With MACE-MPA-0 (machine-learned potential), we obtain for ordered In0.5Ga0.5Se0.5Te0.5 [#8] a min. optical phonon freq. at Γ (imag. as negative) of 32.76 cm-1.
Calculations on ordered InP0.5As0.5 [#156] with PET-OMAD-S (machine-learned potential) yield a min. optical phonon freq. at Γ (imag. as negative) of 46.65 cm-1.
Calculations on α-titanium [#194] (ε_biax = -1% in the (0001) plane) with MEAM (force field) yield a min. optical phonon freq. at Γ (imag. as negative) of 129.6 cm-1.
Calculations on B2 VRu (ε_biax = -1% in the (001) plane) with SevenNet-l3i5 (machine-learned potential) yield a min. optical phonon freq. at Γ (imag. as negative) of 54.69 cm-1.